Calculated properties

- the gas-phase reaction CoCl(CO)4 → Co(CO)4 + Cl: ωB97M(2)//PBE0-D3(BJ) (remark: a ground state's spin is unsure) bond dissociation energy at 298 K (as an enthalpy) 251.8 kJ/mol